DFT results

Al4CN2S in I-42m
functional: hybrid DFT (HSE06)
calculated energy gap: 1.8 eV

Mn2GeI6 in C2/m
functional: rVV10
magnetic moment: 1.1 μB per atom

CIN in R3m
functional: rVV10
volume: 25 A^3/atom

Hf2MnPt9 in P4/mmm, ferromagnetic (100) sheets with alternating magnetization
functional: hybrid DFT (HSE06)
calculated energy gap: 0.0 eV

TiPdNi2Ge2 in P4mm
functional: DFT-PBEsol
K_0: 169 GPa

Ti2CoAl3 in Cmmm
functional: PBEsol+DMFT
max. long-lived d moment (PM state): 0.517 Bohr magnetons
largest equal-time local magnetic moment of any d shell: 1.656 Bohr magnetons
quasiparticle mass enhancement factor m*/m_b: 1.456

VNiPd in Pmmn
functional: PET-OMat-S (machine-learned potential)
volume: 13 A^3/atom

LaNi7O12 in Im-3
functional: N12
remark: doubtful
enthalpy of formation: -1.0 eV per atom